Computed values

- orthorhombic TaCo [Pmma, orthorhombic]: SCAN+rVV10 mean atomic volume 13.6 A^3/atom
- InI3, sheet: r2SCAN E_vac − E_CBM 4.46 eV
- monoclinic Pb3ZrTi2O9 [Pm, monoclinic], uniaxially strained by +2.4% along [001]: r2SCAN (remark: doubtful) hole conductivity effective mass (directional harmonic mean) 0.565 m_e
- monoclinic CuAgGeS3 [Cm, monoclinic]: HSEsol calculated E_gap 0.58 eV